Simulation summary

At the rev-vdW-DF2 level, the transition state for diffusion of F into the Si-terminated C49-TiSi2(021) surface (axes a < c < b, 1.2 F atoms/nm², between its most stable site on the surface and that up to 2.37 Å deep) (remark: the real surface would probably be partly covered by its own adatoms) shows a height of F above the clean surface's top atoms of -1.67 Å, a distance from F to the nearest Si of 1.79 Å, a distance from F to the nearest Ti of 2.09 Å and a Bader charge of F of -0.93 e.